First-principles data

We ran r²SCAN on Ba2AgGeSi2 [Fmmm] and found that its colour parameter L* is 71, its CIELAB a* is -3, its yellowness (b*) is 3 and its CIELAB chroma is 4.